First-principles data

[rev-vdW-DF2] bare iridium (111) substrate, band of the symmetric C-H stretch of CH2 bonded to C and Ir (mixed with the antisymmetric C-H stretch of CH3 bonded to C; one mode per cell) at the reacting site after the step ZnEt2 → ZnEt* + Et*, 1.0 nm² cell (remark: such values missed their lab check in r2SCAN+rVV10; the product may have lower forms): harmonic wavenumber = 2922 cm-1
[rev-vdW-DF2] α-cristobalite SiO2(101) with 4.9 single silanols per nm², band of the O-H stretch of weakly hydrogen-bonded OH bonded to Si (the lower in wavenumber of 2 such; one mode per cell) at the reacting site after the step O-SiMe3* + ZnEt2 → O-ZnEt* + SiMe3Et (earlier: SiMe3(NMe2) binds at O-H and loses NMe2 as HNMe2), 1.6 nm² cell (remark: such values missed their lab check in r2SCAN+rVV10; the product may have lower forms): harmonic wavenumber = 3534 cm-1
[r2SCAN+rVV10//rev-vdW-DF2] step SiHCl3* → SiCl3* + H* on EtCp-precovered NiSi(111) (Ni/Si termination, 1.9 EtCp nm⁻²), 1.54 nm² cell (remark: the same calculation in rev-vdW-DF2 missed its lab check on clean surfaces' barriers; the saddle is mainly another motion than the bond's breaking; the clean surface's cell may differ in width): energy of the transition state less that on the clean surface, both relative to the gas = -0.09 eV
[r2SCAN with half a core hole] a-In–Ga–Zn–O with cation ratio In:Ga:Zn = 3:2:1, O atom (neighbours Ga at 1.94 Å (which has 5 O), Zn at 1.94 Å (4 O), In at 2.03 Å (5 O)), defect-free, quenched sample 3, 1 eV broadening, energy scale calibrated to ZnO's measured peak (remark: such values missed their lab check; a learned potential made the glass): onset of the O K-edge absorption (where the cross-section reaches 0.25 Mb) = 531.60 eV, centroid of the O K-edge absorption (over 528 to 548 eV) = 538.92 eV, peak energy of the O K-edge absorption (1st of 3 peaks) = 534.7 eV, peak energy of the O K-edge absorption (2nd of 3 peaks) = 536.6 eV, peak energy of the O K-edge absorption (3rd of 3 peaks) = 538.1 eV
[PBEsol on rescaled r2SCAN geometries] RhSi (space group Pnma), S interstitial migration, on the way S takes a site of Si and pushes that atom out (remark: not checked against measurements): migration barrier for diffusion along [010] (without zero-point energy) = 1.13 eV, migration barrier for diffusion along [010] (with zero-point energy from r2SCAN) = 1.09 eV
[ωB97M-V//r2SCAN+rVV10] surface-fluorinated monoclinic ZrO2(-111) (F coverage: 18.0 atoms/nm²), reaction Zr(OH)* + F* + H2O(g) → Zr(OH)2* + HF(g) at a top Zr atom (originally bonded to 6 F; already out on the surface, 6.4 Å from its lattice site), in a rebuilt form of the surface, 1.33 nm² cell (remark: not checked against measurements; a state may be metastable; includes a rearrangement of the surface; the surface has many rebuilt forms, and lower ones may exist; the surface is metastable, as it has a lower form): reaction energy of the ligand's uptake = 0.04 eV
[HSE] beta-N4Si3 (space group P6_3/m), B replacing Si adjacent to C replacing N, on the N site with 3 Si neighbours at a mean 1.73 Å, net spin 0 μB at charge 0 and 1 μB at charge -1: mass-weighted displacement ΔQ between the charge states (0/-1) = 3.32 amu^½ Å, largest displacement of an atom between the charge states (0/-1) = 0.56 Å
[r2SCAN+rVV10] adsorbed iron cluster of 5 atoms on clean AlN(10-10), lowest form found, unreacted with the surface (remark: this method missed its lab check): binding energy per atom against isolated adatoms (positive if bound) = 0.82 eV, energy to detach one atom as an isolated adatom = 1.35 eV, energy per atom relative to the bulk metal = 1.34 eV, binding energy per atom against free atoms (positive if bound) = 3.55 eV, energy to split into adsorbed clusters of 3 and 2 atoms = 1.70 eV
[HSE] Al2O3 on (0001)-oriented Al0.25Ga0.75N, O atom (bonded to 3 Al at 1.71 to 1.86 Å; 5.0 Å from the defect's centre; 5.1 Å into the amorphous Al2O3 from the interface at the Ga face (0001) of Al0.25Ga0.75N) at an O vacancy (charge 0; 3.6 Å into the amorphous Al2O3 from the interface at the Ga face (0001) of Al0.25Ga0.75N) in a stack (remark: one small model of the interface; the glass has partly ordered): intrinsic-atomic-orbital (IAO) charge of O (ground state) = -0.93 e
[GGA-PBEsol] rhombohedral AlLaO3, Li interstitial migration, path: the lowest for long-range travel, charge +1 (remark: rough, as the host's stress is far from linear; depends on the cell's size; not checked against measurements): migration volume (positive if pressure raises the barrier) = 2.2 Å³, slope of the migration barrier with tensile biaxial strain in the (001) plane = -145 meV/%, slope of the migration barrier with tensile strain under uniaxial stress along [100] (minimum over orientations) = -271 meV/%, slope of the migration barrier with tensile strain under uniaxial stress along [100] (maximum over orientations) = 107 meV/%
[LAK on r2SCAN geometries] a-In-Zn-O (cation ratio In:Zn = 1:1), O atom (bonded to 2 In and 1 Zn; 3.69 Å from the defect) at an O vacancy holding one H (charge -1; as H on metal; the missing O was bonded to 3 In; nearest metals In at 2.1 Å, In at 2.2 Å, In at 2.3 Å, Zn at 3.1 Å and Zn at 3.2 Å) (remark: such values missed their lab check; a learned potential made the glass; it may ionize in a larger cell; metals trap two of the electrons, and in HSE06 such forms are almost never as stable as charge +1): quadrupole coupling C_Q of ¹⁷O = 4.64 MHz
[r2SCAN+rVV10] Al in place of Zr at the 180° domain wall on (100) in polar orthorhombic (Pca21) ZrO2, with the tetragonal pattern kept and the polar layers in register, charge -1, defect at (0, 0, 0) of the non-polar parent's cell, one defect per 51 Å² of wall, wall moving with oxygen staying in its cation tetrahedron (remark: not checked against measurements; depends on the cell's width): barrier for the same area of wall without the defect = 0.171 eV
[r2SCAN+rVV10] a single Na adatom on Cu(111): distance to the nearest Cu atom (at the easiest hop's saddle) = 2.77 Å, height above the clean surface's outermost atom (at the easiest hop's saddle) = 2.45 Å, Bader charge (at the easiest hop's saddle) = 0.83 e, magnitude of its Hirshfeld spin moment (at the easiest hop's saddle) = 0.00 μB
[PBEsol ΔSCF on r2SCAN+rVV10 geometries] hydroxylated m-ZrO2(-111) slab with 4.5 bridge-bonded OH per nm² of surface, C atom (bonded to 2 H, N and C; one of 3 alike) of intact adsorbed NEt3, coverage 0.75 per nm² (remark: not checked against measurements): core-level C 1s binding-energy shift (relative to C bonded to 2 H, N and C in gaseous NEt3) = -0.73 eV
[DFT-LDA] HfO2 (polar orthorhombic, No. 29) doped with Ca and Mo on 3.12% and 3.12% of the cation sites respectively, stress-free, one quasi-random Hf30CaMoO64 cell, single domain, axis 1 the long one and 3 along the polarization as counted from fluorite (remark: not checked against measurements): piezoelectric constant e33 = -1.48 C/m², piezoelectric constant e31 = -1.52 C/m², piezoelectric constant e32 = -1.41 C/m², piezoelectric constant e15 = -0.18 C/m², piezoelectric constant e24 = 0.74 C/m²
[r2SCAN+rVV10] perovskite SrTiO3 with 2 Sr replaced by Na and 2 Ti by Nb in a supercell of 8 formula units, one quasi-random cell, stress-free, space group P1 (remark: not checked against measurements; functionals give different space groups): effective coordination number of Sr = 10.7, largest displacement of Sr from its ideal site = 0.19 Å, mean bond length of Ti = 1.945 Å, shortest bond of Ti = 1.840 Å, effective coordination number of Ti = 5.7, largest displacement of Ti from its ideal site = 0.16 Å
[G0W0@ωB97X-D3(BJ)//ωB97X-D3(BJ)] gaseous RhCl(PF3), name: chloro(trifluorophosphine)rhodium (remark: not checked against measurements; a ground state's spin is unsure): binding energy of occupied level 19 (counted from the highest, with levels of like energy grouped) = 23.4 eV, binding energy of occupied level 20 (counted from the highest, with levels of like energy grouped) = 39.2 eV, binding energy of occupied level 21 (counted from the highest, with levels of like energy grouped) = 40.7 eV
[r2SCAN+rVV10//rev-vdW-DF2] scission of surface-bound Al(CH3)3 into surface-bound Al(CH3)2 and CH3 on Ru(10-15) predosed with Al to 5.9 atoms/nm², 1.35 nm² cell (remark: the same calculation in rev-vdW-DF2 missed its lab check on clean surfaces' barriers; an adsorbed state may be short-lived; it may split as it lands; no saddle, as the path falls straight to the products; further bonds break past the saddle): energy of the proposed path's top above the adsorbed reactant = 0.10 eV
[HSE06+D3(BJ)] an O vacancy with 2 La in place of 2 Hf beside it near the interface of amorphous HfO2 on monolayer MoS2, 1.1 Å into the amorphous HfO2 from interface 1 (remark: one site in one model; the defect moves or rebonds away from this site; a nearby site is lower; a lower state of another sort isn't counted; includes a wider rearrangement of the stack; this method missed its lab check): transition level above valence band of monolayer MoS2 (+1/0) = 0.54 eV
[harmonic transition-state theory on RPBE//rev-vdW-DF2] the reaction Ru(PF3)2* → Ru(PF3)* + PF3* on Ru/Si-terminated CsCl-type RuSi(110) precovered with 14.4 Si per nm², 0.97 nm² cell (remark: the surface itself rearranges; the layer rearranges into a higher form than its reference, and a lower one may exist; the barrier may be too high, as the path starts above the reactants' lowest state): log10 of the forward rate constant in s⁻¹ (200 °C) = -1.4, log10 of the forward rate constant in s⁻¹ (300 °C) = 1.3, log10 of the forward rate constant in s⁻¹ (400 °C) = 3.3
[r²SCAN] a-In–Ga–Zn–O with cation ratio In:Ga:Zn = 2:1:2, Ga atom (bonded to 4 O; 3.54 Å from the defect) at interstitial H (charge -1; as H on metal; nearest metals In at 1.8 Å, In at 2.2 Å, Ga at 2.7 Å, Zn at 2.8 Å and Ga at 2.9 Å) (remark: such values missed their lab check; a learned potential made the glass; usually not the lowest form at this charge): quadrupole coupling C_Q of ⁷¹Ga = -8.2 MHz, field-gradient asymmetry η = 0.60
[HISS + one-dimensional multiphonon theory with HSE06 coupling] bixbyite In2O3, Mg replacing In, on the In site with 6 O neighbours at a mean 2.19 Å, net spin 1 μB at charge 0 and 0 μB at charge -1, in a metastable form at charge -1 (remark: the same atoms are lower as another defect; the carrier changes its orbital on the way; the host also self-traps holes; from an extrapolated curve; near or past the s-wave limit, so it only shows fast capture; such values missed their lab check badly, and real capture can be far faster): direct multiphonon capture cross-section at 300 K (hole capture at charge -1) = 2.8e-13 cm²
[G0W0@ωB97X-D3(BJ)//ωB97X-D3(BJ)] gaseous WOF4(NHMe2), name: (dimethylamine)tetrafluorooxotungsten (remark: not checked against measurements): binding energy of occupied level 7 (counted from the highest, with levels of like energy grouped) = 14.9 eV, binding energy of occupied level 8 (counted from the highest, with levels of like energy grouped) = 15.3 eV, binding energy of occupied level 9 (counted from the highest, with levels of like energy grouped) = 15.5 eV, binding energy of occupied level 10 (counted from the highest, with levels of like energy grouped) = 16.0 eV, binding energy of occupied level 11 (counted from the highest, with levels of like energy grouped) = 16.4 eV, binding energy of occupied level 12 (counted from the highest, with levels of like energy grouped) = 17.0 eV
[LAK on r2SCAN geometries] a-In-Ga-O (cation ratio In:Ga = 1:1), O atom (bonded to 3 In; 2.64 Å from the defect) at an O vacancy holding one H (charge -1; as H on metal; the missing O was bonded to 4 In; nearest metals In at 2.0 Å, In at 2.1 Å, In at 2.3 Å, In at 2.4 Å and In at 3.8 Å) (remark: such values missed their lab check; a learned potential made the glass; it may ionize in a larger cell; metals trap two of the electrons, and in HSE06 such forms are almost never as stable as charge +1): quadrupole coupling C_Q of ¹⁷O = 2.68 MHz